Computed values

Rh-Cu compound Rh5Cu (space group P4/mmm)
functional: HSE06 hybrid DFT
calculated bandgap: 0.00 eV

strontium magnesium oxide (SrMg2O3) (space group Immm)
functional: mBEEF
calculated bandgap: 4.29 eV

In2SiS2Se (space group P-1), two-dimensional structure, 1L
functional: HSE06 hybrid DFT
calculated bandgap: 2.73 eV

scandium zinc silicide (Sc2Zn2Si) (space group C2/m)
functional: DFT (PBEsol)
calculated bandgap: 0.00 eV

TaMo2S3Se3 (space group Cm)
functional: r2SCAN-L
calculated bandgap: 0.00 eV

iridium cobalt germanide (Ir2CoGe4), (110) thin film, film thickness ~10 Å, plane indexed on the ordered lattice
functional: r2SCAN meta-GGA
calculated bandgap: 0.00 eV

Fe-Pt-Ni compound FePt2Ni8 (space group C2/m)
functional: PBEsol+DMFT
calculated bandgap: 0.00 eV

LaFAt2 (space group R3m), two-dimensional structure, 3 layers thick
functional: r2SCAN+D3(BJ)
calculated bandgap: 2.46 eV

lithium scandium palladium germanide (LiScPdGe) (space group F-43m)
functional: DFT (PBEsol)
calculated bandgap: 0.66 eV

BaZn2InSn, (100) film, about 9 Å thick (on the ordered crystal's own axes), with Tl for the outermost In
functional: HSE06 hybrid DFT
calculated bandgap: 0.00 eV

molybdenum nickel boride (MoNiB2), (001) thin film, film thickness ~13 Å, plane indexed on the ordered lattice
functional: vdW-DF
calculated bandgap: 0.00 eV

Mn-Fe-Pt-Ni compound Mn2Fe3Pt2Ni3 (space group P4mm)
functional: HSE06 hybrid DFT
remark: not the ground state
calculated bandgap: 0.00 eV